Simulation summary

With r2SCAN, we obtain for rhombohedral ordered Hf0.5Zr1.5C (space group R-3m) (no spin) a volume of 17.1 Å³/atom.
With r2SCAN+U, we obtain for HgFeMoO4 (space group I-4m2) a formation energy of -1.50 eV/atom.
Calculations on tetragonal MnFr4Cl6 (space group P4/m) with r2SCAN+U+rVV10 yield a formation energy of -2.06 eV/atom.
Calculations on tetragonal In2GeTe (001) (space group I-42d) with r2SCAN+rVV10 yield a surface energy of 0.70 J/m2.
With r2SCAN+rVV10, we obtain for monoclinic WTaAuTe5 (space group C2/m) a density of 9.03 g/cm³, an energy above competing phases of 91 meV/atom, a cohesive energy of 4.27 eV/atom and a states at Fermi level of 0.27 per eV per atom.
Calculations on cubic Mg6SiO8 (space group Fm-3m) with r2SCAN yield a formation energy of -2.98 eV/atom.
Calculations on Bi2CuInO6 (space group P-1) with r2SCAN+rVV10 yield an energy above competing phases of 63 meV/atom.
With r2SCAN, we obtain for triclinic WLaSr3N5 (space group P1) a computed band gap of 1.67 eV.